Computed values

According to ωB97M(2)//PBE0-D3(BJ), the gas-phase reaction V(OEt)4 → V(OEt)3 + OEt (remark: not checked against measurements) has an enthalpy of bond dissociation at 298 K of 362.8 kJ mol⁻¹.
At the r²SCAN-D4//PBE0-D3(BJ) level, the gas-phase reaction W(CO)5(N2) → W(CO)5 + N2 (remark: this method missed its lab check) shows an enthalpy of bond dissociation at 298 K of 109.1 kJ mol⁻¹.